Calculated properties

compound & space group & functional & result \\
\hline
Pt3PdK4Rb2Cs2Te8 & P1 & HSE & average distance between Pd and its 4 nearest neighbours 2.657 Å \\
SnAuPd3Sr2Ge3 & Cm & r²SCAN & average distance between Pd and its 4 nearest neighbours 2.583 Å; average distance between Au and its 4 nearest neighbours 2.667 Å \\